DFT results

cubic AlNi3 (Pm-3m), ordered fcc (L1_2), tensile axis ∥ [111], σij = 0 except for the axial component
functional: DFT (PBEsol)
remark: past the first instability in PBEsol
minimum phonon frequency over q-points commensurate with a small supercell at a tensile strain of 12.5% (excluding acoustic modes at Γ, imaginary given as negative): -0.93 THz
minimum phonon frequency over q-points commensurate with a small supercell at a tensile strain of 20% (excluding acoustic modes at Γ, imaginary given as negative): -3.43 THz

tin in the core of the Σ = 19 (116)[1-10] symmetric tilt CSL boundary in bcc molybdenum, occupying Mo lattice sites, 3.27 solutes per nm²
functional: r2SCAN + Landauer transport
remark: this method missed its lab check on pure metals' clean boundaries; the solute changed the boundary's structure; may not be converged
excess specific resistance relative to the clean boundary: 0.235 fΩ m²
RA product: 1.09 fΩ m²
mean electron reflectivity: 57.4 %
G/A (Landauer): 0.5285 ×10¹⁵ S/m²

amorphous In-Ga-Zn-O (In:Ga:Zn = 10:1:1), Zn atom (bonded to 4 O; 3.69 Å from the defect) at interstitial H (charge -1; as H on metal; nearest metals In at 1.9 Å, In at 2.2 Å, Ga at 2.9 Å, Zn at 2.9 Å and In at 3.1 Å)
functional: DFT (r2SCAN)
remark: not checked against measurements; a learned potential made the glass; usually not the lowest form at this charge; without the cell's charged background, about 0.2 eV higher per unit of positive charge; with the core hole its sign may differ
initial-state chemical shift of the Zn 1s binding energy from its mean in the defect-free film: 0.00 eV
Zn 1s binding energy shift in the initial-state approximation, relative to the same atom without the defect: 0.07 eV

tetragonal TiO2 (P4_2/mnm), rutile structure, shear on the (001) plane in the [010] direction, remaining stresses relaxed to zero
functional: DFT (r2SCAN)
remark: not checked against measurements; approximate; only a few wavevectors were tested
critical true stress σc (phonon instability occurs first): 2.97 GPa
shear strain (engineering) at the first loss of stability: 2.3 %

clean GaP(110), reaction SbH3(g) → SbH2* + H* (dissociative adsorption; SbH2 goes to the Ga atom and H to the P atom) at two bonded surface atoms (bare Ga and bare P), 1.25 nm² cell
functional: r2SCAN+rVV10
change in outward dipole moment per cell from the initial surface to the transition state: 0.22 e Å
change in the supercell dipole normal to the surface (positive outward), products adsorbed vs. before the step: 0.01 e Å

the reaction SiH2Cl2* → SiH2Cl* + Cl* on Si-terminated PtSi(011) (axes b < a < c) precovered with 15.8 Si per nm², 1.58 nm² cell
functional: rev-vdW-DF2
remark: this method missed its lab check on clean surfaces' barriers; the surface itself rearranges; the layer rearranges into a lower form than its reference; the search may have missed a lower arrangement of the layer
Ea,rev (from separately adsorbed products): 1.78 eV

hydroxylated monoclinic HfO2(-111) with terminal and bridging OH densities of 2.3 and 2.3 nm⁻² respectively, band of the rock of CH3 bonded to C (mixed with the twist of CH2 bonded to Al and C; wag of CH2 bonded to Al and C; the lower in wavenumber of 2 such; 4 modes per cell) at the reacting site after the step O-H* + AlEt3 → O-AlEt2* + C2H6, cell covering 1.3 square nanometres
functional: rev-vdW-DF2
remark: such values missed their lab check in r2SCAN+rVV10; the product may have lower forms
intensity-weighted harmonic frequency ΣI_iω_i/ΣI_i: 919 cm^-1

cubic TiN (243) (Fm-3m), unreconstructed, vicinal to N-terminated (111), lowest-energy edge termination in PBEsol at midway chemical potentials, least-coordinated atom N (3 neighbours), 1 N atom per period fewer than bulk plus terraces
functional: DFT (PBEsol)
remark: not checked against measurements
work function φ: 5.1 eV
expt.: TiN (Fm-3m): work function 4.7 eV

pristine monoclinic ZrO2(-111), C atom (bonded to 3 H and Si; one of 3 alike) of intact adsorbed SiMe3(OMe), θ = 0.75 nm⁻²
functional: PBEsol ΔSCF on r2SCAN+rVV10 geometries
remark: its lab check passed, but had no case like this; at best metastable, as a reacted form is lower
C 1s binding energy (referenced to the vacuum level of the adsorbate-free surface, calibrated to one measured line): 290.09 eV

a free-standing (101) film of 6 cation layers cut from anatase (I41/amd) TiO2, 2×1 cell, bare, doped with 2 La for Ti and 1 O vacancy per 39 Å² cell, dopants in the second cation layer
functional: r2SCAN+rVV10
remark: not checked against measurements
mean CN_eff(La): 5.9
average length of the bonds formed by lanthanum: 2.429 Å
average Bader charge of La: 2.23 e
La–La NN distance: 3.94 Å
minimum La–oxygen vacancy separation: 2.18 Å
average change in bond vectors far from the dopants: 0.04 Å

beta-Si3N4 (P6_3/m), Sr substituting for Si (Sr_Si), orientationally averaged, -2 charge state, Sr displaced on relaxation into an interstitial–vacancy-like pair, without phonon–carrier scattering
functional: PBEsol (partly with r2SCAN force constants) + T-matrix and Boltzmann transport
remark: the same calculation in r2SCAN missed its lab check on dopants that give free carriers; the defect's scattering is probably a little low; this method makes the pure crystal's conductivity far too high
kL (300 K, defect conc. 1e17 cm⁻³): 162 W m-1 K-1
lattice thermal conductivity κL (300 K, 1e18 defects/cm³): 155 W m-1 K-1
300 K lattice thermal conductivity at a defect density of 1E19 cm-3: 121 W m-1 K-1
κ_latt(300 K) at a defect concentration of 1×10²⁰ cm⁻³: 52.7 W m-1 K-1

beta-Ga2O3 (C2/m), Be substituting for Ga neighboring a vacancy on the O sublattice (Be_Ga–V_O), with the Ga site 4-coordinated by O (⟨d⟩ = 1.84 Å) and the O site 3-coordinated by Ga (⟨d⟩ = 1.91 Å), net spin moment 1 μ_B at q = 0, 0 μ_B at q = -1, q = -1 metastable
functional: DFT (r2SCAN)
remark: one charge is never the lowest (negative U); this method missed its lab check
acceptor ionization energy (-/0): 2.92 eV
E_CBM - E(-/0): 0.10 eV